Calculations on a tellurium-on-calcium antisite in CaO5Te2 (P21/c) with HSE06 yield a (+2/+4) thermodynamic transition level above the valence band edge of 0.94 eV, a (+2/+4) thermodynamic transition level below the conduction band edge of 3.78 eV, a (0/+2) thermodynamic transition level above the valence band edge of 2.81 eV, a (0/+2) thermodynamic transition level below the conduction band edge of 1.90 eV, an acceptor ionization energy (-1/0) of 3.52 eV and a (-1/0) thermodynamic transition level below the conduction band edge of 1.20 eV. Calculations on a monovacancy adjacent to silicon at a substitutional site in α-germanium with HSE06 yield a pair binding energy (Fermi energy at the valence band edge, isolated defects minus complex) of -0.21 eV, a pair binding energy (Fermi energy at mid-gap, isolated defects minus complex) of -0.26 eV, a pair binding energy (Fermi energy at the conduction band edge, isolated defects minus complex) of -0.27 eV and a pair binding energy (neutral defects, isolated defects minus complex) of -0.21 eV. With r2SCAN+rVV10, we obtain for the (100) surface of Bi3ScSe6 (P21/m) (ending in Bi over Se) a surface relaxation Δz of the outer Bi atoms (relative to the slab center, outward positive) of -0.34 Å. Calculations on a cobalt substitutional on indium in wolframite-type indium vanadate (P2/c) with HSE06 (remark: further charges may be stable) yield a (+2/+3) thermodynamic transition level above the valence band edge of 0.19 eV, a (+2/+3) thermodynamic transition level below the conduction band edge of 2.85 eV, a (+1/+2) thermodynamic transition level above the valence band edge of 0.47 eV, a (+1/+2) thermodynamic transition level below the conduction band edge of 2.56 eV, a (0/+1) thermodynamic transition level above the valence band edge of 0.59 eV and a donor ionization energy (0/+1) of 2.44 eV. With HSE06, we obtain for fluorine at an interstitial site in anatase titania a (+2/+3) thermodynamic transition level above the valence band edge of 0.32 eV, a (+2/+3) thermodynamic transition level below the conduction band edge of 3.35 eV, a (+1/+2) thermodynamic transition level above the valence band edge of 0.94 eV, a (+1/+2) thermodynamic transition level below the conduction band edge of 2.73 eV, a (-1/+1) thermodynamic transition level above the valence band edge of 2.43 eV and a (-1/+1) thermodynamic transition level below the conduction band edge of 1.24 eV. Calculations on a magnesium substitutional on lithium in lithium aluminum nitride (Ia-3) with HSE06 (remark: further charges may be stable) yield a (0/+1) thermodynamic transition level above the valence band edge of 4.08 eV and a donor ionization energy (0/+1) of 0.07 eV. Calculations on N on S's site in Ag2InGaS4 (I-4) with r2SCAN with HSE06 band edges yield a no. of unpaired e⁻ (charge 0) of 1 and a no. of unpaired e⁻ (charge -1) of 0.00. Calculations on C on O's site in β-V2O5 (P21/m) (site 2e at 0.68 0.25 0.0, in equilibrium with the phases into which the crystal would decompose) with r2SCAN+rVV10 with HSE06 band edges yield a formation energy for E_F in the middle of the band gap of 2.08 eV. With r²SCAN, we obtain for the (100) surface of YMgAu2 (Fm-3m) (ending in half a plane of Au over YMg) an E_vac − E_F of 4.13 eV. Calculations on a chlorine substitutional on sulfur in skutterudite Co2Ge3S3 (Wyckoff position 18f (0.05, 0.45, 0.1), at the chemical potential limit most favorable to the defect) with r2SCAN with HSE06 band edges (remark: further charges may be stable) yield an energy of formation for net charge +1 with the electron chemical potential at the VBM of 0.80 eV and an energy of formation for net charge 0 with the electron chemical potential at the VBM of 1.94 eV. Calculations on N on O's site in M'-YTaO4 (P2/c) (site 4g at 0.27 0.44 0.99) with r2SCAN with HSE06 band edges (remark: further charges may be stable) yield an emission FWHM at 300 K for electron capture in charge state 0 of 0.69 eV. Calculations on the (100) facet of zircon-type terbium chromate(V) (terminated by O over TbCrO2) with r²SCAN yield an E_vac − E_F of 5.14 eV. Calculations on Si vacancy in Sr2Si2Se5 (P21/c) (site 4e at 0.49 0.02 0.69, in the growth that favours it most) with r2SCAN+rVV10 with HSE06 band edges (remark: further charges may be stable) yield a formation energy for E_F in the middle of the band gap of 2.02 eV. With r²SCAN, we obtain for the (116) AlCa2P3Pt7 surface (I-4m2) (terminated by PtP over 2 Pt) a surface relaxation Δz of the outer Pt atoms (relative to the slab center, outward positive) of 0.07 Å and a surface relaxation Δz of the outer P atoms (relative to the slab center, outward positive) of -0.07 Å. Calculations on the (110) surface of Ba2SrBN3 (P4/mmm) (ending in Ba2SrBN3 over Ba2SrBN3) with r²SCAN yield a surface relaxation Δz of the outer Ba atoms (relative to the slab center, outward positive) of 0.11 Å, a surface relaxation Δz of the outer Sr atoms (relative to the slab center, outward positive) of -0.33 Å and a surface relaxation Δz of the outer B atoms (relative to the slab center, outward positive) of -0.02 Å. Calculations on a carbon substitutional on oxygen in Cu2HgO4 (I41/a) (in equilibrium with the host's decomposition products) with r2SCAN with HSE06 band edges (remark: further charges may be stable) yield a formation energy for E_F in the middle of the band gap of 7.31 eV.